Calculated properties

r2SCAN predicts that Al2Ga4P4SbAs (space group Cmmm) (remark: doubtful: the cell and its end members may not have kept one structure) has an energy of mixing from Ga2AlP2As and Ga2AlP2Sb in the I4/mmm structure of 9.009 meV/atom.